r2SCAN predicts that O vacancy near the amorphous Al2O3/amorphous InGa3Zn2O8 interface (0.3 Å deep in the a-InGa3Zn2O8 layer measured from interface 1, bonded to 1 Al, 1 Ga and 1 Zn) (remark: one site in one model; one charge is only metastable; the glass itself may hold the carrier; includes a wider rearrangement of the stack; not converged with the cell's size; a lower structure may be missing; the same calculation in HSE06 missed its lab check) has a +2/+1 trap level above the valence band edge of amorphous InGa3Zn2O8 of 2.19 eV and a +2/0 trap level above the valence band edge of amorphous InGa3Zn2O8 of 1.72 eV. TASK gives N-decorated O vacancy near the interface of amorphous HfO2 on amorphous InGa3Zn2O8 (d_int = 1.0 Å (in a-HfO2, from interface #1)) (remark: one site in one model; includes a wider rearrangement of the stack; the same calculation in HSE06 missed its lab check) a +4/+3 trap level above the valence band edge of amorphous InGa3Zn2O8 of 1.17 eV and a +3/-1 trap level above the valence band edge of amorphous InGa3Zn2O8 of 1.53 eV.